TaMoSe₄ [P6̄m2], S_Se center (next to 3 Mo), substitution level 1/16 | DFT-LDA (remark: doubtful: it includes the strain energy of another functional's geometry) | energy of substitution -0.70 eV
zinc blende cadmium telluride [F4̄3m], Ag_Cd center, substitution level 1/16 | DFT (PBEsol) | energy of substitution 1.18 eV
rutile-type magnesium fluoride, S_F center, +1.5% (001) epitaxial strain, dopant fraction 1/16 | RPBE (remark: doubtful: it includes the strain energy of another functional's geometry) | energy of substitution 6.86 eV
2H-WS2 [P63/mmc], Nb substituting for W, 1 in 8 | DFT-LDA (remark: doubtful: it includes the strain energy of another functional's geometry) | energy of substitution -0.65 eV
Si₃GeSn₂ [Imm2], Co_Si center (next to 4 Sn), substitution level 1/15 | SevenNet-0 (machine-learned potential) | energy of substitution 1.35 eV
AlCu [P1̄], Zn_Al center (next to 5 Al and 6 Cu), substitution level 1/15 | DFT (PBEsol) | energy of substitution 0.22 eV
Ge₃Si [P3m1], P_Ge center (site 5 of 6), substitution level 1/24 | SevenNet-l3i5 (machine-learned potential) | energy of substitution 0.11 eV
cubic sodium bismuthide, Ge_Bi center, substitution level 1/8 | PET-OMat-S+D3(BJ) (machine-learned potential) | energy of substitution 1.50 eV
Ga₃AlP₂As₂ [P1], Pb_Al center, substitution level 1/4 | DFT-LDA (remark: doubtful: it includes the strain energy of another functional's geometry) | energy of substitution 2.47 eV
Ni₃Pb₂S₂ [R3̄m], As_Pb center (8-fold site), substitution level 1/8 | DFT (PBEsol) | energy of substitution 0.52 eV
TaWS₄ [P6̄m2], Nb_Ta center, substitution level 1/4 | DFT-LDA (remark: doubtful: it includes the strain energy of another functional's geometry) | energy of substitution -0.07 eV
Hf₅NbC₆ [P3̄m1], W_Nb center, substitution level 1/4 | r2SCAN meta-GGA | energy of substitution 1.57 eV
bcc iron, Nb_Fe center, substitution level 1/32 | LAK (remark: doubtful: it includes the strain energy of another functional's geometry) | energy of substitution 0.47 eV
In₅AlP₂As₄ [Pm], Te_As center (site 2 of 4), substitution level 1/8 | DFT (PBE) (remark: doubtful) | energy of substitution 0.43 eV
perovskite cesium cadmium fluoride, Rb_Cs center, substitution level 1/8 | SevenNet-0 (machine-learned potential) | energy of substitution 0.00 eV
PbB2GeO6 [R-3], In substituting for Pb, 1 in 4 | MACE-MPA-0 (machine-learned potential) | energy of substitution 0.83 eV